Relaxed structures from a DFT study of these cases:
- an O vacancy with added H near the interface of orthorhombic Hf0.5Zr0.5O2(100) on amorphous SiO2
- an O vacancy near the interface of orthorhombic Hf0.5Zr0.5O2(100) on amorphous SiO2

They can include metastable forms and reference structures, such as a clean host or a free molecule. Learned potentials proposed many of the starting structures, and made any amorphous part.

A periodic cell (HHf25O173Si37Zr25, charge -1), relaxed in r2SCAN:
261
Lattice="11.3069 0 0 0.0483 11.343 0 0 0 25.8547" pbc="T T T"
O 9.68 7.98 0.003
O 11.185 10.257 0.028
O 6.728 1.051 0.141
O 2.871 5.999 0.146
O 9.303 1.853 0.247
O 4.936 7.643 0.227
O 0.342 6.773 0.305
O 7.257 8.831 0.252
O 4.88 4.11 0.383
O 2.442 10.915 0.37
Zr 9.107 4.106 0.932
Hf 1.09 4.967 0.948
Zr 2.415 1.833 0.953
Hf 3.551 9.302 1.08
Zr 11.291 8.595 1.191
Hf 5.906 2.766 1.343
Zr 4.639 5.827 1.292
Zr 6.832 10.687 1.276
Hf 10.458 0.6 1.432
Hf 8.226 7.387 1.399
O 8.796 10.726 1.73
O 4.25 1.583 1.767
O 10.912 3.667 1.806
O 6.59 6.187 1.844
O 1.858 8.432 1.875
O 7.683 3.306 2.406
O 2.022 3.401 2.425
O 5.318 10.07 2.405
O 0.934 1.077 2.455
O 3.191 5.575 2.648
O 8.892 5.598 2.57
O 9.91 7.914 2.558
O 6.479 1.011 2.732
O 4.155 7.905 2.661
O 11.032 10.226 2.684
O 0.693 6.109 2.921
O 5.281 4.026 2.982
O 7.483 8.661 2.961
O 3.008 10.709 3.014
O 9.778 1.609 3.092
Zr 4.598 0.498 3.625
Zr 0.256 2.844 3.614
Zr 7.06 5.105 3.646
Zr 2.419 7.321 3.63
Zr 9.271 9.681 3.734
Hf 7.945 1.799 4.018
Hf 3.424 4.073 4.013
Hf 10.303 6.289 4.018
Hf 5.649 8.578 3.968
Hf 1.255 10.873 3.987
O 3.494 1.982 4.441
O 10.318 4.226 4.493
O 5.82 6.516 4.459
O 1.239 8.787 4.49
O 8.085 11.084 4.516
O 0.502 1.276 5.029
O 7.285 3.542 5.039
O 5.06 10.326 5.03
O 2.759 5.807 5.118
O 9.566 8.08 5.06
O 1.669 3.555 5.203
O 8.47 5.815 5.219
O 6.178 1.278 5.324
O 3.942 8.075 5.262
O 10.715 10.371 5.278
O 9.166 2 5.741
O 4.676 4.241 5.707
O 0.192 6.515 5.701
O 6.958 8.79 5.669
O 2.472 11.072 5.709
Zr 2.297 1.805 6.29
Zr 9.103 4.069 6.303
Zr 4.577 6.345 6.297
Zr 0.075 8.622 6.295
Zr 6.845 10.868 6.301
Hf 10.366 0.622 6.629
Hf 8.125 7.41 6.614
Hf 3.638 9.673 6.63
Hf 5.838 2.866 6.653
Hf 1.376 5.131 6.658
O 10.95 3.985 7.139
O 6.431 6.207 7.116
O 1.93 8.525 7.12
O 4.131 1.716 7.17
O 8.678 10.823 7.175
O 0.827 1.132 7.61
O 9.902 7.931 7.649
O 7.608 3.418 7.691
O 3.156 5.651 7.696
O 5.394 10.222 7.664
O 2.012 3.39 7.881
O 8.767 5.675 7.86
O 4.281 7.968 7.865
O 11.042 10.218 7.852
O 6.505 1.139 7.964
O 0.756 6.238 8.344
O 7.514 8.564 8.31
O 9.745 1.761 8.386
O 5.249 3.923 8.429
O 3.045 10.806 8.382
Zr 0.186 2.895 8.941
Zr 6.939 5.198 8.946
Zr 2.512 7.42 8.911
Zr 9.232 9.721 8.908
Zr 4.701 0.657 9.004
Hf 10.225 6.371 9.218
Hf 1.219 10.853 9.224
Hf 7.902 1.902 9.276
Hf 5.698 8.709 9.293
Hf 3.416 4.037 9.361
O 5.715 6.614 9.683
O 1.221 8.765 9.654
O 10.228 4.306 9.806
O 3.495 1.99 9.986
O 8.325 11.312 9.964
O 0.549 1.242 10.137
O 9.61 8.12 10.228
O 2.755 5.821 10.275
O 5.133 10.461 10.268
O 7.403 3.615 10.432
O 8.387 5.97 10.442
O 10.712 10.342 10.395
O 1.552 3.576 10.495
O 3.893 8.22 10.542
O 6.178 1.448 10.615
H 9.242 2.163 10.906
O 7.055 8.983 10.9
O 0.039 6.498 11.026
O 4.694 4.319 11.05
O 2.23 10.886 11.142
Zr 4.446 6.44 11.479
Zr 0.156 8.617 11.458
Zr 2.089 1.702 11.634
Zr 9.048 4.305 11.58
Hf 10.009 0.413 11.699
Zr 6.727 10.98 11.684
Hf 8.239 7.589 11.832
Hf 1.268 5.162 11.953
Hf 5.891 3.067 12.158
O 6.391 6.453 12.174
O 1.849 8.3 12.321
Hf 3.339 9.607 12.333
O 10.897 3.998 12.434
O 0.261 1.486 12.603
O 8.453 11.138 12.574
O 3.508 0.988 12.945
O 3.017 5.919 12.867
O 9.896 8.2 12.891
O 2.178 3.381 12.975
O 8.797 5.859 13.032
O 10.964 10.355 12.958
O 6.123 1.282 13.147
O 5.194 10.411 13.119
O 7.385 3.929 13.233
O 4.621 7.83 13.194
Si 10.567 2.619 13.341
O 7.302 8.387 13.502
Si 6.111 7.344 13.575
O 4.666 3.47 13.669
Si 4.817 0.537 13.795
O 0.789 5.903 13.802
Si 10.334 9.302 14.024
Si 7.791 5.237 14.174
O 2.704 9.912 14.214
Si 3.168 3.543 14.272
Si 2.266 6.16 14.36
O 6.506 6.155 14.65
O 11.276 2.776 14.798
O 0.301 8.757 14.84
O 2.892 4.893 15.144
O 9.19 9.621 15.124
O 2.523 7.478 15.245
Si 1.871 8.969 15.211
O 4.782 0.709 15.42
O 2.88 2.386 15.394
O 8.67 5.018 15.514
O 0.385 0.34 15.962
Si 11.173 1.866 16.109
Si 4.09 1.893 16.33
O 9.592 1.722 16.489
O 9.522 7.382 16.47
O 5.076 3.182 16.557
Si 9.207 8.974 16.621
Si 9.42 5.792 16.739
O 1.76 9.591 16.731
O 10.824 5.045 17.049
Si 0.525 10.558 17.14
O 0.631 2.683 17.284
O 7.525 3.064 17.356
O 7.774 9.162 17.411
O 10.425 9.743 17.388
O 3.636 1.459 17.843
Si 8.786 2.185 17.8
Si 6.062 3.566 17.773
Si 11.142 3.832 18.092
O 8.659 5.582 18.137
O 6.119 5.141 18.19
O 0.734 0.061 18.506
O 8.252 0.884 18.587
O 9.802 3.1 18.685
Si 7.076 8.925 18.881
Si 7.358 5.817 19.026
O 5.577 2.709 19.061
O 5.46 9.053 19.168
Si 4.227 1.855 19.317
O 0.714 4.345 19.323
O 7.326 7.396 19.298
O 1.315 6.91 19.684
O 7.771 9.986 19.886
Si 8.474 0.068 19.956
O 0.61 9.387 20.015
Si 0.315 10.958 19.985
O 4.629 0.51 20.098
O 10.069 11.18 20.237
O 3.301 2.68 20.386
Si 1.189 5.446 20.367
O 3.107 8.733 20.446
O 7.499 5.092 20.458
Si 1.568 8.246 20.566
Si 4.715 8.799 20.607
O 2.65 5.116 20.946
O 1.026 0.441 21.13
O 7.938 0.966 21.167
O 5.1 4.372 21.206
Si 3.588 3.914 21.432
O 5.222 7.449 21.35
O 0.19 5.537 21.645
Si 4.68 0.167 21.685
Si 6.597 4.636 21.714
O 5.112 9.952 21.681
O 1.045 7.966 22.081
O 7.237 3.284 22.296
O 3.274 0.391 22.391
Si 7.23 1.683 22.394
O 5.729 1.098 22.487
Si 1.704 0.647 22.564
Si 0.449 6.636 22.817
O 6.502 5.78 22.86
Si 5.468 7.029 22.899
O 3.396 3.667 23.029
O 1.412 2.131 23.144
O 4.085 6.687 23.643
O 8.069 1.365 23.75
O 10.397 6.772 23.674
O 1.221 10.919 23.67
O 1.615 6.225 23.84
O 6.166 8.232 23.751
Si 2.522 2.848 24.131
Si 2.823 6.95 24.663
O 3.317 1.727 24.962
O 2.656 8.477 25.161
Si 7.922 1.882 25.255
Si 10.189 6.437 25.265
Si 5.871 8.675 25.261
Si 1.135 11.092 25.26
O 1.873 3.582 25.478
O 10.685 4.79 25.51
O 7.439 3.388 25.611
O 5.199 10.101 25.64
O 0.589 1.219 25.777
O 8.638 5.89 25.806

A periodic cell (HHf25O173Si37Zr25, charge -1), relaxed in r2SCAN:
261
Lattice="11.3069 0 0 0.0483 11.343 0 0 0 25.8547" pbc="T T T"
O 9.698 7.966 -0.002
O 11.206 10.242 0.023
O 6.754 1.034 0.148
O 2.883 5.988 0.141
O 4.949 7.631 0.21
O 7.274 8.815 0.231
O 9.328 1.856 0.268
O 0.362 6.762 0.297
O 4.886 4.091 0.387
O 2.463 10.905 0.369
Zr 9.135 4.096 0.943
Zr 2.432 1.821 0.955
Hf 1.108 4.964 0.97
Hf 3.569 9.288 1.079
Zr 11.313 8.581 1.186
Zr 4.655 5.818 1.285
Zr 6.855 10.663 1.279
Hf 10.484 0.586 1.434
Hf 5.922 2.754 1.35
Hf 8.243 7.372 1.388
O 8.822 10.714 1.724
O 4.266 1.565 1.765
O 10.942 3.653 1.815
O 6.612 6.163 1.829
O 1.879 8.418 1.876
O 7.707 3.289 2.409
O 2.047 3.377 2.445
O 5.334 10.055 2.404
O 0.964 1.055 2.451
O 9.93 7.896 2.546
O 3.212 5.552 2.643
O 8.92 5.581 2.558
O 4.179 7.881 2.642
O 6.498 0.991 2.729
O 11.058 10.21 2.679
O 0.72 6.095 2.907
O 7.499 8.661 2.93
O 5.304 4.001 2.985
O 3.033 10.687 3.017
O 9.808 1.593 3.089
Zr 4.62 0.485 3.626
Zr 0.288 2.815 3.625
Zr 7.087 5.083 3.639
Zr 2.449 7.308 3.629
Zr 9.295 9.664 3.72
Hf 7.97 1.787 4.01
Hf 3.45 4.049 4.017
Hf 10.337 6.268 4.012
Hf 5.669 8.567 3.958
Hf 1.281 10.854 3.99
O 5.843 6.506 4.433
O 3.524 1.959 4.455
O 10.362 4.207 4.488
O 1.265 8.769 4.488
O 8.115 11.072 4.511
O 0.531 1.25 5.03
O 7.313 3.522 5.03
O 9.601 8.055 5.034
O 5.087 10.318 5.041
O 2.785 5.785 5.112
O 1.713 3.523 5.235
O 8.503 5.781 5.18
O 3.957 8.068 5.237
O 6.199 1.268 5.314
O 10.733 10.345 5.262
O 6.993 8.785 5.625
O 9.192 1.971 5.719
O 4.702 4.217 5.703
O 0.231 6.491 5.695
O 2.506 11.059 5.713
Zr 2.341 1.78 6.323
Zr 9.143 4.035 6.289
Zr 4.602 6.328 6.27
Zr 0.1 8.609 6.291
Zr 6.884 10.868 6.282
Hf 10.387 0.587 6.625
Hf 8.158 7.386 6.551
Hf 3.689 9.677 6.629
Hf 5.863 2.845 6.659
Hf 1.411 5.099 6.673
O 10.992 3.972 7.133
O 6.462 6.166 7.051
O 1.97 8.566 7.127
O 4.168 1.69 7.215
O 8.689 10.785 7.192
O 0.859 1.083 7.595
O 9.915 7.919 7.608
O 7.627 3.419 7.671
O 3.202 5.64 7.696
O 5.462 10.21 7.703
O 8.826 5.652 7.8
O 4.348 7.958 7.809
O 11.041 10.184 7.833
O 6.565 1.119 7.95
O 2.03 3.376 7.975
O 7.521 8.47 8.217
O 9.771 1.792 8.307
O 0.817 6.273 8.314
O 5.261 3.913 8.43
O 3.122 10.775 8.403
Zr 6.976 5.214 8.882
Zr 2.582 7.421 8.876
Zr 0.121 2.838 8.968
Zr 9.129 9.696 8.957
Zr 4.841 0.609 9.054
Hf 10.281 6.403 9.124
Hf 1.247 10.774 9.132
Hf 7.928 1.958 9.33
Hf 5.735 8.695 9.265
Hf 3.474 4.008 9.398
O 5.755 6.617 9.658
O 1.26 8.727 9.653
O 10.388 4.398 9.758
O 8.5 0.088 9.979
O 3.589 1.955 10.033
O 0.648 1.175 10.104
O 9.737 8.1 10.186
O 2.767 5.806 10.276
O 8.435 6.002 10.333
O 7.376 3.703 10.351
O 3.928 8.183 10.448
O 10.762 10.324 10.37
O 5.223 10.4 10.369
O 6.277 1.391 10.597
O 7.424 9.139 10.586
O 1.656 3.521 10.688
O 0.075 6.53 11.024
O 4.786 4.38 11.096
O 2.236 10.84 11.094
Zr 9.117 4.267 11.42
Hf 10.037 0.482 11.528
Zr 2.181 1.55 11.511
Zr 4.479 6.465 11.456
Zr 0.213 8.664 11.457
Hf 8.334 7.594 11.687
Zr 6.82 10.888 11.84
Hf 1.288 5.254 11.867
O 6.412 6.791 12.108
Hf 6.058 3.169 12.261
O 1.901 8.326 12.34
H 8.102 2.936 12.472
O 10.869 4.029 12.507
Hf 3.34 9.712 12.475
O 8.481 0.071 12.596
O 0.254 1.499 12.585
O 8.621 5.79 12.949
O 3.069 5.873 12.866
O 9.885 8.159 12.882
O 10.943 10.338 12.925
O 3.38 0.742 12.984
O 4.574 8.007 13.134
O 7.232 8.923 13.06
O 6.096 1.338 13.153
O 1.821 3.278 13.327
O 5.225 10.476 13.252
Si 0.217 2.874 13.402
Si 6.146 7.799 13.424
O 4.342 3.127 13.509
O 6.613 4.382 13.738
Si 4.79 0.632 13.818
O 0.839 5.868 13.784
Si 10.313 9.294 13.998
Si 7.613 5.533 14.223
Si 2.311 6.14 14.343
O 2.652 9.914 14.324
Si 3.089 3.465 14.412
O 6.708 6.873 14.638
O 10.94 2.68 14.848
O 0.26 8.723 14.836
O 9.15 9.583 15.101
O 2.939 4.885 15.167
O 2.514 7.447 15.254
Si 1.816 8.918 15.253
O 4.747 0.776 15.447
O 8.505 5.223 15.543
O 2.764 2.364 15.567
O 0.35 0.311 15.974
Si 11.013 1.774 16.177
Si 4.048 1.886 16.42
O 9.469 1.555 16.603
O 4.974 3.228 16.584
O 9.545 7.436 16.57
Si 9.163 9.009 16.634
Si 9.352 5.85 16.767
O 1.685 9.515 16.779
O 10.724 5.011 16.992
Si 0.495 10.537 17.168
O 0.49 2.655 17.284
O 7.457 3.092 17.295
O 7.721 9.196 17.413
O 10.355 9.809 17.403
Si 8.651 2.177 17.843
Si 6.013 3.624 17.755
O 3.669 1.411 17.928
Si 11.024 3.833 18.081
O 6.097 5.199 18.154
O 8.651 5.609 18.193
O 0.766 0.04 18.516
O 8.027 0.954 18.678
O 9.689 3.104 18.688
Si 7.031 8.947 18.887
Si 7.322 5.843 19.038
O 5.561 2.795 19.07
O 5.417 9.086 19.18
O 0.614 4.37 19.288
O 7.278 7.418 19.306
Si 4.271 1.872 19.378
O 1.256 6.923 19.674
O 7.752 9.977 19.905
Si 8.402 0.083 19.98
Si 0.274 10.976 19.984
O 0.526 9.397 20.057
O 10.025 11.266 20.115
O 4.769 0.57 20.169
Si 1.129 5.45 20.342
O 3.291 2.662 20.416
O 3.054 8.747 20.424
O 7.441 5.085 20.452
Si 1.516 8.256 20.566
Si 4.662 8.806 20.611
O 2.594 5.094 20.891
O 0.953 0.452 21.151
O 5.045 4.404 21.217
O 7.921 0.908 21.256
O 5.177 7.45 21.339
Si 3.539 3.925 21.438
O 0.159 5.532 21.64
Si 4.689 0.17 21.741
Si 6.55 4.63 21.716
O 5.048 9.94 21.707
O 1.029 7.955 22.085
O 3.244 0.43 22.343
O 7.168 3.261 22.284
Si 7.212 1.666 22.454
Si 1.676 0.659 22.566
O 5.731 1.041 22.616
Si 0.441 6.62 22.818
O 6.486 5.784 22.851
Si 5.45 7.034 22.888
O 3.345 3.692 23.033
O 1.381 2.137 23.155
O 4.074 6.684 23.634
O 10.392 6.753 23.675
O 6.158 8.236 23.731
O 1.238 10.911 23.669
O 8.11 1.399 23.775
O 1.614 6.21 23.831
Si 2.5 2.847 24.139
Si 2.818 6.94 24.661
O 3.31 1.718 24.943
O 2.655 8.468 25.159
Si 5.883 8.667 25.249
Si 7.945 1.881 25.285
Si 10.203 6.422 25.269
Si 1.156 11.079 25.261
O 1.879 3.57 25.499
O 10.706 4.78 25.52
O 7.45 3.382 25.633
O 5.214 10.091 25.64
O 0.606 1.204 25.777
O 8.654 5.873 25.799

A periodic cell (HHf25O173Si37Zr25, net moment 1 μB), relaxed in r2SCAN:
261
Lattice="11.3069 0 0 0.0483 11.343 0 0 0 25.8547" pbc="T T T"
O 9.679 7.987 0.004
O 11.184 10.267 0.031
O 6.729 1.054 0.141
O 9.302 1.858 0.25
O 2.873 6.004 0.156
O 4.94 7.644 0.219
O 7.257 8.833 0.248
O 0.335 6.774 0.316
O 4.88 4.108 0.387
O 2.442 10.915 0.371
Zr 2.42 1.836 0.947
Zr 9.107 4.108 0.924
Hf 1.088 4.964 0.932
Hf 3.551 9.293 1.055
Zr 11.289 8.602 1.188
Hf 5.911 2.765 1.341
Zr 4.642 5.83 1.287
Zr 6.831 10.687 1.268
Hf 10.459 0.605 1.428
Hf 8.226 7.391 1.395
O 8.796 10.729 1.734
O 4.252 1.585 1.773
O 10.912 3.671 1.807
O 6.592 6.189 1.845
O 1.857 8.439 1.875
O 7.686 3.31 2.406
O 2.025 3.405 2.427
O 5.316 10.078 2.401
O 0.933 1.082 2.46
O 8.894 5.599 2.57
O 4.157 7.91 2.65
O 9.909 7.918 2.557
O 6.484 1.013 2.736
O 3.203 5.581 2.656
O 11.033 10.23 2.686
O 0.698 6.112 2.928
O 5.285 4.021 2.989
O 7.482 8.667 2.96
O 3.006 10.719 3.031
O 9.78 1.611 3.099
Zr 4.596 0.501 3.617
Zr 0.258 2.847 3.608
Zr 7.059 5.105 3.637
Zr 2.417 7.325 3.614
Zr 9.268 9.686 3.723
Hf 7.947 1.801 4.013
Hf 3.424 4.074 4.007
Hf 10.304 6.291 4.008
Hf 5.645 8.584 3.954
Hf 1.252 10.88 3.985
O 3.494 1.983 4.454
O 10.319 4.227 4.5
O 5.818 6.522 4.458
O 1.235 8.789 4.493
O 8.087 11.088 4.525
O 0.501 1.28 5.039
O 7.288 3.542 5.039
O 5.06 10.329 5.031
O 2.756 5.811 5.119
O 9.566 8.083 5.056
O 1.669 3.556 5.209
O 8.466 5.817 5.214
O 6.179 1.279 5.334
O 3.936 8.082 5.253
O 10.709 10.377 5.283
O 4.677 4.247 5.708
O 0.185 6.515 5.709
O 6.957 8.796 5.668
O 2.461 11.074 5.724
O 9.164 2.001 5.756
Zr 2.296 1.805 6.285
Zr 9.105 4.07 6.292
Zr 4.572 6.351 6.276
Zr 0.08 8.623 6.28
Zr 6.847 10.866 6.289
Hf 10.365 0.621 6.627
Hf 5.835 2.87 6.64
Hf 1.376 5.132 6.649
Hf 8.127 7.412 6.591
Hf 3.641 9.675 6.618
O 6.428 6.211 7.105
O 1.933 8.53 7.123
O 4.13 1.718 7.182
O 10.95 3.986 7.152
O 8.672 10.835 7.194
O 0.82 1.135 7.627
O 9.897 7.938 7.642
O 7.6 3.423 7.687
O 3.158 5.651 7.697
O 5.392 10.232 7.669
O 8.769 5.675 7.849
O 2.012 3.389 7.891
O 4.288 7.975 7.856
O 11.038 10.215 7.851
O 6.508 1.143 7.983
O 0.76 6.244 8.344
O 7.512 8.563 8.307
O 9.741 1.779 8.421
O 5.241 3.929 8.428
O 3.047 10.807 8.391
Zr 0.186 2.89 8.934
Zr 6.919 5.215 8.909
Zr 2.522 7.421 8.895
Zr 9.223 9.709 8.895
Zr 4.694 0.654 8.998
Hf 10.229 6.38 9.184
Hf 1.216 10.839 9.212
Hf 7.885 1.916 9.269
Hf 5.695 8.721 9.285
Hf 3.414 4.044 9.353
O 5.705 6.625 9.677
O 1.229 8.755 9.655
O 10.224 4.304 9.814
O 8.342 0.011 10.001
O 3.484 1.986 10.007
O 0.522 1.22 10.162
O 9.62 8.108 10.216
O 2.742 5.817 10.276
O 5.143 10.473 10.275
O 7.392 3.64 10.416
O 8.371 6 10.408
O 10.718 10.298 10.382
O 1.532 3.561 10.513
O 3.9 8.225 10.538
O 6.188 1.461 10.627
O 7.086 9.024 10.885
O 4.693 4.317 11.044
O 11.323 6.471 11.031
H 9.212 2.21 11.131
O 2.224 10.884 11.145
Zr 9.007 4.386 11.514
Zr 4.445 6.438 11.471
Zr 0.165 8.583 11.456
Hf 10.019 0.356 11.638
Zr 2.1 1.679 11.611
Zr 6.736 11.001 11.698
Hf 8.233 7.614 11.822
Hf 1.27 5.16 11.942
Hf 5.897 3.072 12.154
O 6.395 6.448 12.157
O 1.864 8.275 12.306
Hf 3.349 9.595 12.321
O 10.816 4.012 12.494
O 0.191 1.487 12.623
O 8.467 11.209 12.598
O 3.495 0.983 12.945
O 3.011 5.889 12.855
O 9.888 8.208 12.882
O 10.971 10.347 12.935
O 2.115 3.348 13.001
O 8.788 5.882 13.005
O 5.197 10.412 13.109
O 6.106 1.29 13.151
O 7.461 3.89 13.214
O 4.623 7.807 13.191
Si 10.767 2.687 13.43
O 7.292 8.385 13.495
O 4.641 3.467 13.639
Si 6.116 7.324 13.569
Si 4.805 0.531 13.797
O 0.788 5.885 13.792
Si 10.343 9.302 14.018
Si 7.821 5.225 14.16
O 2.715 9.898 14.197
Si 3.152 3.523 14.273
Si 2.266 6.142 14.352
O 6.522 6.121 14.628
O 0.318 8.749 14.813
O 0.048 2.791 14.903
O 2.882 4.874 15.14
O 9.208 9.62 15.124
O 2.534 7.461 15.224
Si 1.886 8.952 15.196
O 4.776 0.697 15.419
O 2.876 2.365 15.394
O 8.719 5.007 15.482
O 0.41 0.327 15.991
Si 11.201 1.839 16.2
Si 4.089 1.882 16.335
O 9.549 7.371 16.446
O 9.608 1.721 16.508
O 5.069 3.178 16.539
Si 9.225 8.96 16.621
Si 9.44 5.783 16.73
O 1.785 9.56 16.716
O 10.831 5.018 17.057
Si 0.557 10.522 17.155
O 7.52 3.071 17.316
O 0.638 2.655 17.378
O 7.794 9.145 17.408
O 10.451 9.719 17.385
O 3.638 1.452 17.845
Si 8.764 2.191 17.802
Si 6.057 3.57 17.754
Si 11.126 3.828 18.137
O 8.65 5.584 18.109
O 6.116 5.144 18.168
O 0.795 0.01 18.517
O 8.205 0.896 18.578
O 9.77 3.105 18.7
Si 7.086 8.921 18.88
O 5.581 2.713 19.042
Si 7.355 5.815 19.011
O 5.471 9.059 19.163
Si 4.234 1.857 19.316
O 7.328 7.39 19.297
O 0.688 4.355 19.361
O 1.318 6.918 19.7
Si 8.467 0.078 19.942
O 7.791 9.982 19.877
Si 0.32 10.954 19.993
O 4.644 0.517 20.1
O 0.567 9.377 20.071
O 10.075 11.232 20.174
O 3.304 2.683 20.379
O 7.5 5.077 20.435
Si 1.189 5.458 20.39
O 3.102 8.766 20.424
Si 1.573 8.255 20.583
Si 4.711 8.809 20.597
O 2.65 5.117 20.956
O 1.019 0.445 21.136
O 7.941 0.959 21.168
O 5.104 4.371 21.193
O 5.199 7.451 21.341
Si 3.593 3.914 21.428
Si 4.687 0.17 21.686
Si 6.601 4.634 21.699
O 0.188 5.55 21.664
O 5.117 9.953 21.677
O 1.095 7.96 22.11
O 7.24 3.284 22.289
O 3.277 0.392 22.387
Si 7.234 1.683 22.392
O 5.734 1.098 22.494
Si 1.708 0.649 22.565
O 6.506 5.785 22.837
Si 0.46 6.642 22.834
Si 5.465 7.029 22.885
O 3.41 3.663 23.027
O 1.419 2.132 23.148
O 4.088 6.679 23.643
O 8.075 1.369 23.749
O 10.405 6.792 23.682
O 6.166 8.23 23.74
O 1.225 10.921 23.672
O 1.613 6.205 23.863
Si 2.533 2.849 24.126
Si 2.829 6.942 24.661
O 3.325 1.73 24.966
O 2.657 8.472 25.157
Si 5.875 8.675 25.248
Si 7.923 1.884 25.251
Si 10.189 6.444 25.266
Si 1.136 11.098 25.259
O 1.881 3.583 25.475
O 10.684 4.793 25.505
O 7.439 3.39 25.612
O 5.202 10.1 25.632
O 0.592 1.224 25.782
O 8.639 5.895 25.806
